First-principles data

[CCSD(T)//PBE0-D3(BJ)] the gas-phase reaction Si(NCO)4 + H2O → Si(NCO)3(OH) + HNCO (remark: not checked against measurements): reaction enthalpy at 298 K = -14.7 kJ/mol
[LDA] perovskite compound CaZrO₃, (001) film at -2% biaxial strain, space group P21/m, pseudocubic axes a ≤ b, single domain at 0 K and fixed strain (remark: not checked against measurements): permittivity between fields of ±1 MV/cm (normal to the film) = 33.7, polarization induced by 1 MV/cm (normal to the film) = 2.90 μC/cm², energy density stored at 1 MV/cm (normal to the film) = 1.45 J/cm³
[r²SCAN] a-InGaZnO (In:Ga:Zn = 5:1:3), In atom (bonded to 6 O; 3.18 Å from the defect) at an O vacancy (charge 0; the missing O was bonded to 2 In and 1 Zn; nearest metals In at 1.4 Å, In at 2.1 Å, Zn at 2.2 Å, In at 3.2 Å and Zn at 3.3 Å) (remark: not checked against measurements; a learned potential made the glass; with the core hole its sign may differ): initial-state In 1s binding-energy shift (relative to its element's mean in the defect-free film) = -0.06 eV, initial-state In 1s binding-energy shift (relative to the same atom without the defect) = 0.02 eV
[rev-vdW-DF2] bond scission of adsorbed WCl₅ that gives WCl₄* and Cl* on tungsten (110) (remark: it probably has a faster way to split): W-Cl distance in the transition state (breaking bond) = 2.78 Å, magnitude of the transition state's imaginary frequency (rigid slab) = 93 cm-1, net Bader charge on the adsorbate in the transition state = -1.62 e, zero-point correction to the forward barrier = -0.01 eV
[r2SCAN + Boltzmann transport with a constant relaxation time] LaIn₃ (#221), r2SCAN structure (remark: this method missed its lab check on Hall coefficients for a constant mean free path; the mean Hall coefficient's sign depends on the scattering that is assumed): ordinary weak-field Hall coefficient at 295 K (negative if electron-like) = -3.28 ×10⁻¹⁰ m³/C
[LAK on r2SCAN geometries] a-InGaZnO (In:Ga:Zn = 1:4:1), 12 In atoms, defect-free, quenched sample 1 (remark: such values missed their lab check, which had only other elements; a learned potential made the glass): mean size of the quadrupole coupling C_Q of ¹¹⁵In (over all) = 219 MHz, mean size of the quadrupole coupling C_Q of ¹¹⁵In (over the 7 bonded to 5 O) = 224 MHz, mean size of the quadrupole coupling C_Q of ¹¹⁵In (over the 5 bonded to 6 O) = 213 MHz
[rev-vdW-DF2 on r2SCAN+rVV10 geometries] OSG (SiCOH) with a Si-CH₂-Si to Si-O-Si ratio of 1:3 (Si₃₂C₁₆O₄₈H₃₂ cell), reaction Si-O + HF → Si-F + H-O of one molecule with one Si-O bond, at one 1.62 Å bond picked for a low transition state, with the attacked Si bonded to 3 O and 1 C, and the leaving O to 2 Si at an angle of 127° to the bond (remark: the same calculation in r2SCAN+rVV10 missed its lab check on reaction energies; the glass is a bond-switching model; the attacked bond doesn't fully break): reaction energy (from the free gas and the empty glass, negative if favourable) = 0.13 eV
[ωB97M-V without VV10//ωB97X-D3(BJ)] gaseous ScI2(OH), name: hydroxodiiodoscandium: dipole moment = 3.09 D
[rev-vdW-DF2] Hacac adsorbed on Ru(10-11), Hacac: acetylacetone (enol): zero-point energy change on adsorption = -0.04 eV, net Bader charge on the adsorbate = -0.72 e, work function change on adsorption (one adsorbate per 0.93 nm²) = -0.76 eV, highest harmonic wavenumber of the adsorbate = 2991 cm-1
[DD-r2SCAN] alpha-aluminum oxide, point defect As_O, in its lowest form at each charge (remark: not checked against measurements): lowest principal value of the elastic dipole (positive if it expands the crystal) (charge +1, Fermi level at the valence band top) = 22.1 eV, middle principal value of the elastic dipole (positive if it expands the crystal) (charge +1, Fermi level at the valence band top) = 28.8 eV, highest principal value of the elastic dipole (positive if it expands the crystal) (charge +1, Fermi level at the valence band top) = 47.8 eV
[ωB97X-D3(BJ)] gaseous ZrCp(OH)⁻, quartet, anion of: (cyclopentadienyl)(hydroxo)zirconium (remark: a ground state's spin is unsure): shortest Zr-C distance (center to ligand) = 2.425 Å, longest Zr-C distance (center to ligand) = 2.513 Å, Zr-O distance = 2.013 Å, Cp-Zr-O angle = 157 degrees
[LAK + defect scattering theory] dinickel silicide (Ni₂Si) (#62), point defect Clᵢ (remark: not checked against measurements): residual resistivity in the dilute limit (averaged over directions) = 35.6 μΩ cm per at.%
[HSE06] trigonal tellurium (#152), point defect P_Te: distance from the P atom to its nearest neighbour, Te (charge -1) = 2.49 Å, displacement of the P atom from the lattice site (charge -1) = 0.06 Å
[rev-vdW-DF2//r2SCAN+rVV10] amorphous Si₃N₄ with surface densities of 4.3 NH₂ and 4.3 NH per nm², reaction [C2H3O2]* + Ru(acac)3 → acac* + [C2H3O2]Ru(acac)2 (Ru(acac)3 = tris(acetylacetonato)ruthenium) at a full inhibitor layer of acetic acid (bound by AcOH + NH2* → C2H3O2* + NH3; 4.3 per nm²), less one molecule per cell,, 1.16 nm² cell (remark: not checked against measurements; its edge-sharing tetrahedra may be unusually reactive; one patch of a glass that a learned potential made; the slab has a lower form): transition-state energy (relative to the separated reactants) = 2.51 eV, activation barrier (from the adsorbed state) = 3.57 eV, reaction energy (from the separated reactants to the adsorbed products) = 0.76 eV, reaction energy (from the separated reactants to the separated products) = 0.84 eV
[TASK] O-vacancy defect near the interface of an amorphous HfO₂ film on amorphous In₃GaZn₂O₈, 6.4 Å into the amorphous In3GaZn2O8 from interface 1 (remark: one site in one model; one charge is only metastable; the glass itself may hold the carrier; a lower structure may be missing; the same calculation in HSE06 missed its lab check): transition level above valence band of amorphous In3GaZn2O8 (+2/+1) = 2.71 eV
[ωB97M-V/SMD//B3LYP-D4] the first transition state in the aqueous cleavage of the Si-O bond of Si(OH)2F-OSiH3 (a cluster model of SiO2) by acid hydrolysis with H3O⁺, 1 further explicit water, etchant at 1 mol/L, associative path; at this point: Si-O forms and H transfer: Si-O Wiberg bond order (bond to the leaving group) = 0.51, intrinsic atomic orbital charge on the central Si = 1.96 e, intrinsic atomic orbital charge on the leaving O = -0.89 e, Si-O Wiberg bond order (forming bond) = 0.32